First-principles data

Within r²SCAN, a Zn atom (bonded to 4 O at 1.85 to 2.07 Å) in InGaZnO4 (amorphous) (no defects, quench #4) (remark: such values missed their lab check; a learned potential made the glass) is found to have a quadrupole coupling C_Q of ⁶⁷Zn of -27.9 MHz and a field-gradient asymmetry η of 0.41.